According to AM05, GaScO3 (R3c) has an average volume per atom of 10.7 Å³/atom.
According to PBE+U, GdPd$_2$Ge (Pnma, No. 62) has an average volume per atom of 18.9 Å³/atom.
At the PET-MAD-S 1.6 (machine-learned potential) level, GeScInTe$_4$ (Cccm, No. 66) shows an average volume per atom of 30.2 Å³/atom.
According to DFT-PBE, K5NBr2 (P4/mmm) (at 2 GPa) has an average volume per atom of 30.5 Å³/atom.